Simulation summary

Ta9W12SnBi in I4/mmm by r²SCAN -> theoretical Eg 0.00 eV